First-principles data

Ta2MnOs [P4/mmm] was studied in PBEsol, where its net magnetic moment μ equals 0.1 μB/atom.

TiNiCo6 [I4/mmm] was studied in WC, where its net magnetic moment μ equals 1.0 μB/atom.

SrBiFeNbO$_6$ [R3, rhombohedral] ((0001) plane strained biaxially by -2.25%, remaining dimensions unchanged) was studied in rSCAN, where its net magnetic moment μ equals 0.4 μB/atom.

Within r2SCAN, NbFeIrNi [Pmmm, orthorhombic] (all spins aligned parallel) is found to have a net magnetic moment μ of 0.4 μB/atom.